First-principles data

We ran PBEsol on hexagonal copper(I) fluoride (space group P6<sub>3</sub>/mmc) (remark: doubtful) and found that its mean density of states in a window of roughly ±0.2 eV centred on E<sub>F</sub> is 0.482 states/eV per atom.